| compound | symmetry | case | observed | theory | result |
|---|---|---|---|---|---|
| Li₂B₃ON₃ | Pm, monoclinic | - | - | r²SCAN | total magnetic moment per atom 0.00 μB per atom |
| Th₂CeP₂N₂ | R3̄m, rhombohedral | - | - | r²SCAN | compression modulus 112 GPa |
| HfPdBa₂O₆ | Fm3̄m, cubic | - | - | HSE06 | computed lowest direct bandgap 2.90 eV |
| Bi2Te3-type indium(III) telluride | - | non-spin-polarized | In2Te3 (F-43m): density = 5.8 g/cm³, cohesive energy = 2.72 eV per atom (heats of formation) | r2SCAN+rVV10 | D_calc 6.57 g/cc; crystal binding energy relative to isolated atoms 2.93 eV per atom; total DOS at the Fermi energy 0.218 per eV per atom |
| SnSb₂O₇ | C222₁, orthorhombic | - | - | r2SCAN+rVV10 | formation energy from the elements -1.57 eV per atom |
| Ba₄LiB₃N₆ | Im3̄m, cubic | - | density = 4.564 g/cm³ (cubic, X-ray density) | r²SCAN | D_calc 4.61 g/cc; crystal binding energy relative to isolated atoms 5.25 eV per atom |
| Zn₂Fe₂C | P3̄m1, trigonal | - | - | r²SCAN | formation energy from the elements 0.11 eV per atom |
| Cr2RuS5 | P-1 | - | - | r2SCAN+rVV10 | largest local moment 2.64 μ_B; saturation magnetization 0.05 T; energy of the lowest non-ferromagnetic order relative to the ferromagnetic state -105 meV per magnetic atom |